Calculated properties

Crystal & Case & Functional & Remark & Hafnium 4f7/2 ionisation energy referred to the adsorbate-free surface's vacuum level after calibration against a single measured line [eV] \\
\hline
hydroxyl-covered monoclinic HfO₂(-111) with OH densities of 2.3 nm⁻² (terminal) and 2.3 nm⁻² (bridging) & surface Hf atom (bonded to 7 O; 1.6 Å below the adsorbate-free surface's top heavy atom) beside intact adsorbed acetone, coverage 0.76 per nm² & HSE06 ΔSCF on r2SCAN+rVV10 geometries & its lab check passed, but had no case like this; its calibration, in a metal, may not carry over; a bond of the surface opens; less sure for a transition metal in a compound & 21.61 \\